Simulation summary

According to DFT-PBEsol, cubic V3PdN (space group Pm-3m) has a ρ of 7.708 g cm⁻³, a mean nearest-neighbor separation of 2.106 Å, an a-axis lattice constant of 3.890 Å and a ⟨d⟩ from the Pd site to its 12 NNs of 2.751 Å.
At the MACE-MPA-0 (machine-learned potential) level, tetragonal Ta4Cr3 (space group I4/mmm) shows a V/N of 15.4 Å3/atom.